Simulation summary

AlCl₃ on Ru(0001)-(1×1)-H with H in fcc hollow sites, molecular adsorption, coverage 0.99 nm⁻² / rev-vdW-DF2 (remark: not checked against measurements; counts from the monomer, though the vapour can be largely dimers) / electronic adsorption energy ΔE_ads, exothermic negative: -0.60 eV
adsorbed AlCl₃ on bare Mo(110), molecular adsorption, coverage 0.89 nm⁻² / r²SCAN+rVV10 (remark: at best metastable, as a reacted form is lower in r2SCAN+rVV10) / surface deformation energy: 0.19 eV / adsorbate preparation energy: 2.13 eV / ΔE_int of the deformed adsorbate and slab: -5.07 eV / nonlocal dispersion contribution to the adsorption energy: -0.48 eV / adsorption ΔZPE: 0.00 eV / maximum harmonic frequency of the adsorbate: 532 1/cm
Al(C₂H₅)₃Cl adspecies on the Al termination of Al₃Ti(110) / r²SCAN+rVV10//rev-vdW-DF2 (remark: the same calculation in rev-vdW-DF2 missed its lab check) / ΔE_form (ref. Al(s), CH₄(g), HCl(g), H₂(g)): 2.36 eV
amorphous InGaZnO4 (cooled at 270 K/ps), Zn atom (bonded to 4 O at 1.93 to 2.16 Å), defect-free, quenched sample 1 / r²SCAN (remark: such values missed their lab check; a learned potential made the glass; the sign means little, as η is near 1) / ⁶⁷Zn C_Q: -31.0 MHz / asymmetry parameter η of the electric field gradient tensor: 1
hexafluorobutadiene adsorbed on bare monoclinic ZrO2(-111), molecular adsorption, coverage 0.75 nm⁻² / rev-vdW-DF2//r²SCAN+rVV10 (remark: not checked against measurements; at best metastable, as a reacted form is lower in r2SCAN+rVV10) / electronic adsorption energy ΔE_ads, exothermic negative: -1.46 eV
Nb₃Si₂ (space group P4/mbm) / rev-vdW-DF2 / enthalpy of formation at 298 K (harmonic approximation): -0.624 eV atom⁻¹
Si•(Si₂Ge) dangling bond near the HfO₂/SiO₂/Si₀.₇₅Ge₀.₂₅(001) interface with the Si₀.₇₅Ge₀.₂₅ held to the Si in-plane lattice, 0.4 Å into the Si0.75Ge0.25 from interface 1, the upper (001) face of Si0.75Ge0.25 against SiO2, total charge 0, reaction: Si-H → H in one of that atom's back bonds / RPBE (remark: one path at one site in one model; the same calculation in HSE06 missed its lab check) / energy barrier from the initial state to the transition state: 1.54 eV / E_TS − E_FS: 0.29 eV / ΔE = E_final − E_initial: 1.25 eV
amorphous Ga-Zn oxide (Ga:Zn = 5:1), Zn atom (neighbours O at 1.96, 1.96, 2.00 and 2.12 Å; H at 1.93 Å; nearest metal Ga at 2.83 Å; 1.93 Å from the defect) at interstitial H (charge 0; as H on metal; nearest metals Zn at 1.9 Å, Ga at 2.2 Å, Ga at 2.8 Å, Ga at 2.9 Å and Ga at 3.0 Å) / r²SCAN (remark: a learned potential made the glass; the isotropic part lacks core polarization; this form is never the stable one in HSE06) / ⁶⁷Zn isotropic hyperfine parameter A_iso: -36.8 MHz / smallest-magnitude principal value of the ⁶⁷Zn hyperfine tensor: -28.6 MHz / principal value of A(⁶⁷Zn) with the second-largest magnitude: -37.0 MHz / largest-magnitude ⁶⁷Zn A-tensor principal component: -44.8 MHz
a-InGaZnO (In:Ga:Zn = 4:2:3), O atom (bonded to 2 In and 2 Zn; 2.74 Å from the defect) at interstitial H (charge -1; as a hydroxyl; nearest metals In at 2.3 Å, In at 2.5 Å, Zn at 2.5 Å, In at 2.6 Å and In at 2.8 Å) / LAK on r²SCAN geometries (remark: such values missed their lab check; a learned potential made the glass; metals trap two of the electrons, and in HSE06 such forms are almost never as stable as charge +1; the sign means little, as η is near 1) / ¹⁷O quadrupole coupling C_Q (eQV_zz/h): -2.71 MHz
OH-terminated amorphous SiO₂ (4.1 OH nm⁻²), band of the antisymmetric C-H stretch of CH3 bonded to N (the higher in wavenumber of 2 such; 3 modes per cell) at the reacting site before the step O-H* + O-Hf(NEtMe)3* → (O)2Hf(NEtMe)2* + HNEtMe (earlier: Hf(NEtMe)4 binds at O-H and loses NEtMe as HNEtMe), supercell cross-section 1.5 nm² / PBEsol (remark: not checked against measurements; one small patch, and a learned potential made the glass) / out-of-plane IR intensity per cell: 6.0 km/mol
Ga₂O₃ in the amorphous state, O atom (bonded to 3 Ga; 3.86 Å from the defect) at an O vacancy holding two H (charge +2; as one H on metal and a hydroxyl; the missing O was bonded to 3 Ga; nearest metals Ga at 1.8 Å, Ga at 1.9 Å, Ga at 2.2 Å, Ga at 2.8 Å and Ga at 2.9 Å) / HSE06 on r²SCAN geometries (remark: such values missed their lab check; a learned potential made the glass) / ¹⁷O quadrupole coupling C_Q (eQV_zz/h): 4.88 MHz
reaction Co(iPr-amd)2(g) + 2 SiH3CH3(g) → CoSi2(s) + 2 CH3CCH(g) + 4 CH3CN(g) + 2 C2H4(g) + 9 H2(g), iPr-amd: N,N'-diisopropylacetamidinate / RPBE//rev-vdW-DF2 (remark: this method missed its lab check, putting depositions too far uphill) / reaction energy without zero-point or thermal corrections: 8.40 eV / reaction Gibbs energy at 200 °C with all gaseous species at partial pressures of 1 bar: -3.12 eV / reaction Gibbs energy at 300 °C with all gaseous species at partial pressures of 1 bar: -5.11 eV / reaction Gibbs energy at 400 °C with all gaseous species at partial pressures of 1 bar: -7.11 eV
HexSH adsorbed on TiN(111), with a full layer of NH in the places of the next N, molecular adsorption, coverage 0.68 nm⁻² / r²SCAN+rVV10 (remark: an idealized termination) / N-H(surf)···S hydrogen bond length (shortest, H···S): 2.67 Å
reaction H2* + Cl* → HCl* + H* on Ir(111) precovered with 5.8 I per nm², cell cross-section 1.03 nm^2 / RPBE//rev-vdW-DF2 (remark: it binds differently on the clean surface; the clean surface's value is doubtful) / change in transition-state energy from the clean surface, with both energies relative to the gas: 0.64 eV
Si_C defect near the polar-face SiO₂/4H-SiC interface, depth 5.8 Å in 4H-SiC from interface 2, C-face (0001̄) 4H-SiC/SiO₂, 4-fold Si-coordinated site / HSE06 (remark: one site in one model) / net magnetic moment (spin only) in charge state 0: 0.00 μB / shortest interatomic distance from the Si atom to a bonded neighbor, Si, charge state 0: 2.147 Å / IAO charge on the silicon atom (q = 0): -0.25 e
alpha-beryllia, C replacing O, at the chemical-potential limit giving the lowest formation energy, Δμ(C) = 0 eV, Δμ(O) = -5.53 eV (elemental references) / r²SCAN with HSE06 band edges (remark: an unsure finite-size correction; not checked against measurements) / formation energy at the VBM for charge state +6: -4.83 eV / formation energy at the VBM for charge state +4: -3.43 eV / formation energy at the VBM for charge state +3: -1.77 eV